First-principles data

According to r²SCAN, Fe1 Mn1 O2 (space group No. 9) has a MCIA on the nickel (001) substrate for mismatch up to 2% of 109 Å² and a lattice mismatch strain with Ni(001) at the best simple match of 5.3 %. According to r²SCAN, Be4 Co3 S7 (space group No. 5) has a MCIA on the nickel (001) substrate for mismatch up to 2% of 230 Å² and a lattice mismatch strain with Ni(001) at the best simple match of 12.2 %. According to r²SCAN, SrTcO3 (space group Pnma) has a MCIA on the nickel (001) substrate for mismatch up to 2% of 30 Å² and a lattice mismatch strain with Ni(001) at the best simple match of 12.3 %. According to r²SCAN, Fe1 K1 S2 (space group No. 15) has a MCIA on the nickel (001) substrate for mismatch up to 2% of 109 Å² and a lattice mismatch strain with Ni(001) at the best simple match of 24.4 %.